{"compound": "gas-phase ion-pair formation e⁻ + SiCl3(OSiMe3) → SiCl2(OSiMe3)⁺ + Cl⁻ + e⁻", "method": "B2GP-PLYP-D3(BJ)//ωB97X-D3(BJ)", "remark": "not checked against measurements", "thermochemical threshold energy at 0 K [eV]": 8.17}
{"compound": "gas-phase dissociative electron attachment e⁻ + chd → C6H7⁻ (SMILES [CH]1C=CC=CC1) + H", "system": "parent molecule: 1,3-cyclohexadiene", "method": "B2GP-PLYP-D3(BJ)//ωB97X-D3(BJ)", "remark": "not checked against measurements", "thermochemical threshold energy at 0 K [eV]": 2.60}
{"compound": "gas-phase negative ion formation via e⁻ + SiFBrI → SiFBr + I⁻", "method": "r2SCAN-D4//ωB97X-D3(BJ)", "remark": "not checked against measurements", "thermochemical threshold energy at 0 K [eV]": -1.36}
{"compound": "gas-phase ion-pair formation e⁻ + BH2Me → BH2⁺ + CH3⁻ + e⁻", "method": "B2GP-PLYP-D3(BJ)//ωB97X-D3(BJ)", "remark": "not checked against measurements", "thermochemical threshold energy at 0 K [eV]": 12.65}
{"compound": "gas-phase ion-pair formation e⁻ + SnMe2(NH2)2 → SnMe(NH2)2⁺ + CH3⁻ + e⁻", "method": "r2SCAN-D4//ωB97X-D3(BJ)", "remark": "not checked against measurements", "thermochemical threshold energy at 0 K [eV]": 9.05}
{"compound": "dissociative ionization of gas-phase RuClBr by electron impact to give RuBr⁺ + Cl + 2e⁻", "method": "B2GP-PLYP-D3(BJ)//ωB97X-D3(BJ)", "remark": "not checked against measurements", "thermochemical threshold energy at 0 K [eV]": 11.91}
{"compound": "the gas-phase dissociative electron attachment e⁻ + SiH3(NC4H8) → SiH2(NC4H8)⁻ + H", "system": "ligand: pyrrolidino", "method": "ωB97M-V//ωB97X-D3(BJ)", "remark": "not checked against measurements", "thermochemical threshold energy at 0 K [eV]": 2.59}
{"compound": "gas-phase dissociative electron attachment e⁻ + Ru(allyl)Cl(CO) → RuCl(CO)⁻ + allyl", "method": "PBE0-D3(BJ)//ωB97X-D3(BJ)", "remark": "not checked against measurements", "thermochemical threshold energy at 0 K [eV]": 0.74}